- CsBa2O6At (space group R-3): LAK electron band mass 0.76 m_0
- In3GaTe2Se2 (space group R3m, #160), +2.25% shear strain between [1-100] and [11-20]: HSE06+D3(BJ) calculated Eg (direct) 0.523 eV, E(ε) − E(0) 1.157 meV per atom, shear stress 0.560 GPa
- In5PAs4 (space group R3m, #160): HSE calculated energy gap 0.52 eV
- barium nickel zinc fluoride BaNiZnF6 (space group P312, #149): HSE (remark: without LO-TO splitting) highest phonon wavenumber at q = 0 (without LO–TO splitting) 443 cm-1
- AgTi (space group P-6m2): HSE12 calculated energy gap 0.00 eV
- calcium manganese oxide CaMn2O8 (space group P-3m1, #164): r2SCAN+rVV10 mean atomic volume 14.0 Å^3/atom
- Ti2NbC2Si (space group P-6m2): r2SCAN+D3(BJ)-ATM density of states within about 0.4 eV of the Fermi energy 0.364 states/eV per atom
- RuIrNi2Al4 (space group Pmm2): GGA-PBEsol frequency of the lowest Γ-point optical mode (negative values denote imaginary frequencies) 94.47 cm-1